{"compound": "[Y(H3SiO4)(OH)(H2O)6]⁺ in aqueous solution", "system": "square antiprismatic, singlet, ligand bound by 1 O, protonated at O ×3; ligand, in any protonation state: silicate", "method": "ωB97M-V/SMD//B3LYP-D4 with no outer waters", "Y–O(ligand) Wiberg bond index": 0.55, "Y–OH Wiberg bond index": 0.54, "minimum Y–water Wiberg bond order": 0.25, "highest Wiberg bond index (WBI) between Y and a coordinated water molecule": 0.28}
{"compound": "yttrium-doped Hf0.75Zr0.25O2 in the polar Pca2_1 phase, Y on 12.5% of cation sites with compensating V_O on 3.12% of O sites", "system": "fully relaxed, single Hf21Zr7Y4O62 SQS", "method": "DFT (LDA)", "one third of the trace of the static dielectric tensor at fixed strain": 23.4, "low-frequency dielectric constant along [100], the long axis, at constant strain": 20.2, "static relative permittivity ε_r along the b axis at constant strain": 23.7, "clamped static relative permittivity along the polar axis c": 26.3}
{"compound": "amorphous multicomponent oxide with In, Ga and Zn cations in a mole ratio of 2:1:3", "system": "metal atom (of those within 4 Å) whose 1s level changes most at an O vacancy (charge +2)", "method": "HSE06 ΔSCF on r2SCAN geometries", "remark": "not checked against measurements; a learned potential made the glass; some sites include a lasting rearrangement of the glass", "site-to-site variation (1σ) in the In 3d core-level shift across the 13 sites where the atom in question is In [eV]": 0.39, "site-to-site variation (1σ) in the Zn 2p core-level shift across the 17 sites where the atom in question is Zn [eV]": 0.45}
{"compound": "unmodified copper (110)", "system": "ordered monolayer of the amine C10H6F17N (R-NH2 → RNH2*, R = 1H,1H,2H,2H-perfluorodecyl), 3.19 molecules/nm², 2 per cell", "method": "rev-vdW-DF2", "remark": "this kind of calculation missed its lab check; such changes were mostly too negative; a thicker slab binds a little more weakly", "ΔΦ [eV]": -1.10}
{"compound": "unmodified gold (111)", "system": "ordered monolayer of the alcohol C8H18O (R-OH → RO* + ½ H2, R = octyl), 3.92 molecules/nm², 2 per cell", "method": "rev-vdW-DF2", "remark": "without the herringbone reconstruction", "N_gauche in the tails [per cell]": 0, "average number of bonds to the surface [per molecule]": 2, "average distance from the adsorbate's O to the surface Au atoms it is bonded to [Å]": 2.28}
{"compound": "F adatom on Nb(100)", "method": "transition-state theory on PBEsol with r2SCAN+rVV10's prefactor", "remark": "the same calculation in r2SCAN+rVV10 missed its lab check on barriers", "single-path hopping rate in the most favorable direction at 25 °C [s⁻¹]": 7e+08, "single-path hopping rate in the most favorable direction at 100 °C [s⁻¹]": 4.6e+09, "single-path hopping rate in the most favorable direction at 250 °C [s⁻¹]": 3.9e+10, "single-path hopping rate in the most favorable direction at 400 °C [s⁻¹]": 1.3e+11}
{"compound": "OH on S's site in free-standing monolayer SnS (puckered)", "method": "rev-vdW-DF2", "q at E_F = E_VBM + E_g/2 [e]": 1}
{"compound": "hydroxylated (0001) surface of wurtzite ZnO with 5.6 bridging OH groups per nm²", "system": "surface Zn atom (bonded to 3 O; 1.5 Å below the adsorbate-free surface's top heavy atom) beside intact adsorbed Si2H6, at a coverage of 0.92/nm²", "method": "r2SCAN+rVV10", "remark": "the slab has an unscreened polarization field; at best metastable, as a reacted form is lower; a bond of the surface opens", "d_min(Zn–O) [Å]": 1.91, "longest Zn–O bond [Å]": 1.92}
{"compound": "TaN", "space_group": "P-62m", "system": "dissolved Al, rich limits set by the pure elements or spontaneous vacancies, ignoring other compounds", "method": "RPBE on r2SCAN geometries", "remark": "the same calculation in r2SCAN missed its lab check; may not be converged with the cell's size; this route is in doubt", "equilibrium E_a for Ta-vacancy-assisted diffusion from the ground-state site, Ta-rich [eV]": 5.94, "activation energy for Ta-vacancy-mediated diffusion at equilibrium under N-rich conditions, referenced to the most stable site [eV]": 3.97}
{"compound": "Cl-substituted a-HfO2 that started with 6.7 OH per nm², with 3.3 Cl per nm² replacing OH", "system": "recoil ejection of Hf from the surface, kick along the outward normal to the Hf atom, which has 5 Hf-O and 2 Hf-Cl bonds to the surface and lies 3.39 Å below the highest atom, 1.19 nm² cell at 0 K, one trajectory after a recoil of 15.57 eV, the departing fragment being the kicked atoms with any ligands that hung on them, less any that have broken away", "method": "r2SCAN molecular dynamics", "remark": "may be off, as the trajectory didn't conserve energy well; a learned potential made the glass", "vertical rise of the escaping fragment at 13.3 fs [Å]": 0.53, "vertical rise of the escaping fragment at 28.3 fs [Å]": 1.04, "vertical rise of the escaping fragment at 44.8 fs [Å]": 1.50, "vertical rise of the escaping fragment at 67.3 fs [Å]": 2.00, "vertical rise of the escaping fragment at 95.8 fs [Å]": 2.52, "vertical rise of the escaping fragment at 128.5 fs [Å]": 3.01}
{"compound": "SiF3-Si(SiH3)(GeH3)2(aq)", "system": "prior to attack on the bond marked by the dash", "method": "ωB97M-V/SMD//B3LYP-D4", "Si-Si WBO (bond to leaving group)": 0.93, "IAO net charge q(Si) of the central atom [e]": 1.71, "intrinsic atomic orbital (IAO) charge of the departing silicon [e]": -0.20, "HOMO energy [eV]": -9.778, "LUMO energy (may be a diffuse state) [eV]": 0.845}
{"compound": "α-cristobalite SiO2(101) with 4.9 single silanols per nm²", "system": "band of the Si-O stretch of OH bonded to Ru and Si (one mode per cell) at the reacting site after the step O-Ru(C5H5)* + H2O → O-Ru(OH)* + CpH (earlier: RuCp2 binds at O-H and loses Cp as CpH), 1.6 nm² cell", "method": "rev-vdW-DF2", "remark": "not checked against measurements; the product may have lower forms", "infrared intensity I_⊥ (per cell, field perpendicular to the surface plane) [km/mol]": 11}
{"compound": "oxidation of the Ge–Si bond in the SiGe cluster model GeH2(SiH3)-SiH3 by H2O2 in aqueous solution", "system": "oxidation in a single concerted step, etchant 1 M, no additional explicit water", "method": "LC-ωPBE-D3(BJ)/SMD//B3LYP-D4", "remark": "this method missed its lab check; the change with temperature is unreliable; ωB97M-V's barriers for Ge and SiGe are far above those from measured etch rates", "log10 of the per-bond transition state theory rate in s⁻¹ at 80 °C in 1 M etchant": -13.7}
{"compound": "amorphous InGaZnO4 with 6.9 OH groups/nm²", "system": "N atom (in C5H14NOSn; bonded to 2 C and Sn, and to Ga of the surface) of the adsorbed product of the step O-Sn(iPr)(NMe2)2* + H2O → O-Sn(iPr)(NMe2)(OH)* + HNMe2 (earlier: Sn(iPr)(NMe2)3 binds at O-H and loses NMe2 as HNMe2), at a coverage of 0.86/nm²", "method": "r2SCAN ΔSCF on r2SCAN+rVV10 geometries", "remark": "not checked against measurements; one small patch, and a learned potential made the glass; the surface is metastable, as it has a lower form; the product may have lower forms", "core-level N 1s binding-energy shift (relative to N bonded to 2 C and Sn in gaseous Sn(iPr)(NMe2)3) [eV]": 0.59, "initial-state part of the N 1s shift (relative to N bonded to 2 C and Sn in gaseous Sn(iPr)(NMe2)3) [eV]": 1.58, "final-state (screening) part of the N 1s shift (relative to N bonded to 2 C and Sn in gaseous Sn(iPr)(NMe2)3) [eV]": -0.99}
{"compound": "the product complex of the gas-phase ligand exchange WH(O)F3 + SiH4 → WH2(O)F2 + SiH3F", "system": "singlet", "method": "PW6B95-D3(BJ)//ωB97X-D3(BJ)", "remark": "not checked against measurements", "enthalpy relative to the separated reactants at 298 K [kJ mol⁻¹]": -32.7}
{"compound": "[Ir(H2O)6]³⁺(aq) + C2H2N3⁻(aq) ⇌ [Ir(C2H3N3)(OH)(H2O)4]²⁺(aq) + H2O", "system": "ligand, in any protonation state: 1,2,4-triazole", "method": "ωB97M-V/C-PCM//B3LYP-D4 with no outer waters", "remark": "the same calculation in ωB97M-V/SMD missed its lab check", "log10 of the association constant at 25 °C": 38.3}
{"compound": "amorphous multicomponent oxide with In, Ga and Zn cations in a mole ratio of 2:1:2", "system": "O atom (bonded to 1 In, 1 Ga and 2 Zn; 2.92 Å from the defect) at an O vacancy holding one H (charge -1; as H on metal; the missing O was bonded to 3 In and 1 Zn; nearest metals In at 1.8 Å, In at 2.2 Å, Zn at 2.2 Å, In at 2.3 Å and Zn at 3.7 Å)", "method": "HSE06 on r2SCAN geometries", "remark": "such values missed their lab check; a learned potential made the glass; it may ionize in a larger cell; metals trap two of the electrons, and in HSE06 such forms are almost never as stable as charge +1", "¹⁷O C_Q [MHz]": -3.05}
{"compound": "CuPd", "space_group": "No. 221", "system": "cleavage on the (100) plane, split across an interplanar gap of 1.49 Å, exposing copper on one face and palladium on the opposite face", "method": "DFT (r2SCAN)", "unrelaxed E_sep (opening δ = 1.05 Å) [J m⁻²]": 1.949, "unrelaxed E_sep (opening δ = 1.4 Å) [J m⁻²]": 2.562, "unrelaxed E_sep (opening δ = 1.9 Å) [J m⁻²]": 3.145, "unrelaxed E_sep (opening δ = 2.6 Å) [J m⁻²]": 3.549, "unrelaxed E_sep (opening δ = 3.6 Å) [J m⁻²]": 3.735, "rigid separation energy in the large-separation limit [J m⁻²]": 3.787}
{"compound": "a 4-atom Ni cluster on bare CoSi2(111), ending in a Si-Co-Si trilayer", "system": "lowest flat-lying form", "method": "r2SCAN+rVV10", "remark": "the flat form isn't level", "shortest intracluster Ni–Ni distance [Å]": 2.40, "shortest bond length to surface Si [Å]": 2.24, "sum of the Bader charges of the cluster atoms [e]": -1.02, "sum of the Hirshfeld spin moments of the cluster atoms [μ_B]": 1.2, "E_adh, frozen free-cluster reference (positive = bound) [eV]": 15.84}
{"compound": "gaseous CrO2(OiPr)2", "system": "name: diisopropoxodioxochromium", "method": "ωB97M-V//ωB97X-D3(BJ)", "remark": "not checked against measurements; the double hybrid and the other functionals disagree; the ion is at best metastable", "adiabatic ionization energy (AIE) [eV]": 9.54}
{"compound": "amorphous SiC:H with a hydrogen content of 42 at.% (simulation cell Si40C44H60)", "system": "reaction Si-H + HBr → Si-Br + H2 of one molecule with one Si-H bond, attack at Si bearing 1 H and 3 C, leaving H attached to 1 Si, one 1.48 Å bond chosen as representative", "method": "PBE0-D3(BJ) on r2SCAN+rVV10 geometries", "remark": "not checked against measurements; the glass is a bond-switching model", "energy of the unreacted molecule adjacent to the bond vs. the isolated molecule and guest-free glass [eV]": 0.38}
{"compound": "monoclinic ZrO2", "space_group": "No. 14", "system": "technetium replacing zirconium, charge +2, spin 1/2, about C1 symmetry, nucleus: Zr with 7 O at 2.04 to 2.27 Å, 3.44 Å from the atom with the most spin", "method": "PBEsol on HSE06 geometries", "remark": "not checked against measurements", "quadrupolar coupling constant of ⁹¹Zr [MHz]": -31.7}
{"compound": "(0001) face of beta-Si3N4 carrying 6.0 OH and 6.0 NH groups per square nanometer", "system": "etch step (*N)2SiF2 + HF(g) + H2O(g) → (*N)SiF3 + *NH + H2O(g) (HF breaking the Si-N back bond, with H2O as the proton's relay; once the site has reacted with 1 HF; the site also has a dative bond to *NH2), A_cell = 1.50 nm²", "method": "HSE06-D3(BJ)//r2SCAN+rVV10", "remark": "not checked against measurements; the surface is metastable, as it has a lower form", "E_coads (both molecules before reaction, negative when bound) [eV]": -1.40, "E(separated products) − E(separated reactants) [eV]": -0.68, "adsorbed product complex energy with respect to the isolated reactants [eV]": -1.14}
{"compound": "the reaction Ni(cyclo[C(CHCH3)CHCHCHCH])* → Ni* + cyclo[C(CHCH3)CHCHCHCH]* on Ni/Si-terminated NiSi(010) (axes b < a < c)", "method": "rev-vdW-DF2", "remark": "the barrier may be far too high, as the path may not begin at the reactant's lowest pose; the path may not begin at the reactant's pose", "d(Ni–C) at the transition state for the bond being cleaved [Å]": 2.13, "rigid-slab imaginary frequency at the first-order saddle point, given as a positive number [cm⁻¹]": 66, "net Bader charge of the adsorbate at the transition state [e]": -1.41, "ZPVE correction to the forward barrier height [eV]": -0.04}